Simulation summary

With GGA-PBEsol, we obtain for a thin film exposing the (010) face of IrLa2MgO6 (about 8 Å thick, with Se for the outermost O) a magnetization M of 0.03 μB per atom.

With HSE, we obtain for a thin film exposing the (100) face of Ni4Pt2Co3 (about 11 Å thick (on the ordered crystal's own axes)) a magnetization M of 1.18 μB per atom.

With GGA-PBEsol, we obtain for a (10-10)-oriented surface of FeB2 (iron diboride) (P6_3/mmc, No. 194) (4.8 Å film) a magnetization M of 0.19 μB per atom.

With r2SCAN+rVV10, we obtain for a (001)-oriented surface of FeMgF4 (C2/c, No. 15) (5.3 Å film) a magnetization M of 0.67 μB per atom.

With HSE, we obtain for In2TiFCl4 (P4/mmm) a magnetization M of 0.12 μB per atom.

With HSE, we obtain for a (100)-oriented surface of MnTl2SiSe4 (I-42m, No. 121) (11.9 Å film) (remark: not the ground state) a magnetization M of 0.62 μB per atom.

Calculations on Cu2NiPt (P4mm, No. 99) with HSE (remark: doubtful) yield a magnetization M of 0.32 μB per atom.

With GGA-PBEsol, we obtain for a (010)-oriented surface of Mn6V5Si (Cmmm, No. 65) (12.0 Å film) (remark: doubtful) a magnetization M of 0.13 μB per atom.